First-principles data

Within rev-vdW-DF2, the band of the antisymmetric Mo-Cl stretch of Cl bonded to Mo (the higher in wavenumber of 2 such; one mode per cell) at the reacting site before the step O-MoCl4* + NH3 → O-MoCl3(NH2)* + HCl (earlier: MoCl5 binds at O-H and loses Cl as HCl) on α-cristobalite SiO2(101) with 4.9 single silanols per nm² (1.6 nm² cell) is found to have a mean length of the stretching bonds of 2.254 Å. Within rev-vdW-DF2, the band of the N-H stretch of weakly hydrogen-bonded NH bonded to Hf and Si (one mode per cell) at the reacting site after the step N-H* + Hf(NMe2)4 → N-Hf(NMe2)3* + HNMe2 on β-Si₃N₄(0001) covered with NH₂ (6.0 nm⁻²) and NH (6.0 nm⁻²) (1.5 nm² cell) (remark: the product may have lower forms) is found to have a mean length of the stretching bonds of 1.023 Å. The band of the Si-H stretch of SiH bonded to three Si (4 modes per cell) at the reacting site after the step Si-H* + MoO2Cl2 → Si-MoO2Cl* + HCl on Si(110):H with one H on every atop site (1.3 nm² cell) was studied in r2SCAN+rVV10 (remark: the product may have lower forms), where its mean length of the stretching bonds equals 1.490 Å and its Cartesian force constant between the bond's two atoms (along the bond) equals 16.2 eV/Å².